Computed values

compound	space group	case	functional	remark	result	experiment
gaseous Mo(OH)3	-	name: trihydroxomolybdenum	B2GP-PLYP-D3(BJ)//ωB97X-D3(BJ)	not checked against measurements	vertical ionization energy 8.31 eV	-
4H-SiC	-	V_Si–F_i pair, 4H polytype, charge -2, spin 1/2, on the quasi-cubic site of Si, about Cs symmetry, nucleus: Si with 4 C at 1.86 to 1.89 Å, 4.55 Å from the atom with the most spin, mean of 2 alike	PBEsol on HSE06 geometries	rough, as it's sensitive to the k-mesh; the isotropic part lacks core polarization	isotropic hyperfine interaction with the ²⁹Si nucleus -1.28 MHz; b(²⁹Si) (A∥ = a + 2b) -1.68 MHz	-
amorphous SiO2	-	one N2 molecule, at one cell's bottleneck, in a ring of 7 Si and 7 O atoms, centred 2.23 Å from the nearest atom of the undisturbed glass, closest contact N to O 2.54 Å	rev-vdW-DF2 on r2SCAN+rVV10 geometries	not checked against measurements; a learned potential made the glass	permeation barrier (highest point on the lowest-barrier path through the glass, relative to the free gas) 0.89 eV; diffusion barrier (highest point on the lowest-barrier path through the glass, relative to the lowest-energy site) 1.09 eV	-
aq. reaction yielding SiH3(NH2) + Si(OH)3(OS(O)2(OH)) from H2SO4 + Si(OH)3(NHSiH3)	-	undissociated molecules at 1 mol/L in pure water, no explicit solvent	ωB97M-V/SMD//B3LYP-D4	checked against only a few measurements	Gibbs free energy of reaction at 25 °C -23.0 kJ/mol; E_el(products) − E_el(reactants) -25.7 kJ/mol	-
NbH3Cp2 adsorbed on Si-terminated NbSi2(10-12) precovered with 4.9 I per nm²	-	2.05 nm² cell	optB88-vdW//rev-vdW-DF2	the same calculation in rev-vdW-DF2 missed its lab check on clean surfaces; the surface itself rearranges	ΔE_ads (negative for stable adsorption) -1.28 eV; ΔE_ads relative to the clean surface (positive = weaker adsorption) 0.26 eV	-
gaseous Al(MeCp)	-	-	PBE0-D3(BJ)	-	permanent electric dipole moment 1.36 D; highest occupied molecular orbital (HOMO) level -5.90 eV; calculated HOMO-LUMO gap (E_LUMO − E_HOMO) 5.59 eV; zero-point correction 293.2 kJ/mol; S_m° (T = 298 K) 337 J/(mol K)	-
Al	#225	(221) facet, unreconstructed, vicinal to (111)	DFT (PBEsol)	not checked against measurements	work function φ 4.11 eV	Al (Fm-3m): work function 4.28 eV (clean metal electrode)
the gas-phase reaction SiCl2(OMe2) → SiCl2 + Me2O	-	-	ωB97M-V//PBE0-D3(BJ)	not checked against measurements	bond strength as the dissociation enthalpy at T = 298 K 65.1 kJ/mol; G(products) − G(reactants) at 298 K and 1 bar 20 kJ/mol; G(products) − G(reactants) at 500 K and 1 bar -11 kJ/mol; G(products) − G(reactants) at 700 K and 1 bar -41 kJ/mol	-
amorphous oxide with a metal composition of In:Ga:Zn = 3:1:1	-	O atom (bonded to 3 In and 1 Zn; 2.85 Å from the defect) at an O vacancy holding one H (charge +1; as H on metal; the missing O was bonded to 2 In and 1 Zn; nearest metals In at 1.9 Å, In at 2.2 Å, Zn at 3.0 Å, Ga at 3.2 Å and In at 3.7 Å)	HSE06 on r2SCAN geometries	such values missed their lab check; a learned potential made the glass; includes a lasting rearrangement of the glass	C_Q(¹⁷O) 3.13 MHz	-
a 5-layer stack of MoS2 in AbA BcB CaC AbA BaB stacking	-	sites lettered from the bottom, anions in capitals	optB86b-vdW	not checked against measurements	avg. ESP at layer 2 atoms minus avg. ESP at layer 1 atoms (bottom-up numbering) -50.5 mV; avg. ESP at layer 3 atoms minus avg. ESP at layer 2 atoms (bottom-up numbering) -59.6 mV; avg. ESP at layer 4 atoms minus avg. ESP at layer 3 atoms (bottom-up numbering) -59.8 mV; avg. ESP at layer 5 atoms minus avg. ESP at layer 4 atoms (bottom-up numbering) -9.2 mV	-
Σ43 (335)[1-10] symmetric tilt grain boundary in fluorite NiSi2	-	-	r2SCAN meta-GGA	not checked against measurements	grain boundary energy (γ_gb) 0.865 J m-2; interfacial excess volume per unit area 0.36 Å	-
amorphous oxide with a metal composition of In:Ga:Zn = 1:3:2	-	Ga atom (neighbours O at 1.83, 1.89 and 1.93 Å; H at 1.55 Å; nearest metal Ga at 3.11 Å; 1.55 Å from the defect) at an O vacancy holding one H (charge -1; as H on metal; the missing O was bonded to 3 Ga; nearest metals Ga at 1.4 Å, In at 2.1 Å, Zn at 2.4 Å, Ga at 3.3 Å and Ga at 3.4 Å)	LAK on r2SCAN geometries	such values missed their lab check; a learned potential made the glass; metals trap two of the electrons, and in HSE06 such forms are almost never as stable as charge +1	NQCC C_Q for Ga-71 -27.5 MHz; quadrupole asymmetry parameter η 0.38	-
SiH2F_ads → SiHF_ads + H_ads on silicon-terminated TaSi2(10-12)	-	-	RPBE//rev-vdW-DF2	not checked against measurements; the surface itself rearranges	Δ_rE for separately adsorbed species -0.21 eV	-
reaction Pt(CH2CHCH2)2(g) + SiH3CH3(g) → PtSi(s) + CH3CHCH2(g) + C2H4(g) + C2H2(g) + 2 H2(g)	-	-	ωB97M-V with measured sublimation enthalpies and rev-vdW-DF2's formation energy of the solid	this method missed its lab check	ΔH_r at 298 K -0.30 eV	-
self-trapped-hole peroxide state (q = +2) in a-In-Ga-Zn-O with In:Ga:Zn = 2:1:1	-	on atoms within a few Å of an O site at the top of the valence band, originally bonded to Ga at 1.84 Å, Zn at 1.87 Å, Zn at 1.89 Å, Fermi level at the conduction band minimum, against the perfect film	DD-PBE0	a learned potential made the glass; not checked against measurements, and a related check on crystals missed; one site in one model	ΔE_f (charge +2) 3.30 eV	-
isolated neutral P–Se atom pair	-	lowest electronic state found, relative to the separate atoms	scalar-relativistic Hartree-Fock	not checked against measurements	interaction potential at an internuclear distance of 0.2 Å 9625.9 eV; interaction potential at an internuclear distance of 0.25 Å 5983.4 eV; interaction potential at an internuclear distance of 0.3 Å 3876.6 eV; interaction potential at an internuclear distance of 0.35 Å 2632.2 eV; interaction potential at an internuclear distance of 0.4 Å 1869.5 eV; interaction potential at an internuclear distance of 0.45 Å 1379.9 eV	-